HSEsol gives a (100)-oriented surface of CuThPO (P4/nmm) (t_film = 3.9 Å) an ionization potential of 4.19 eV.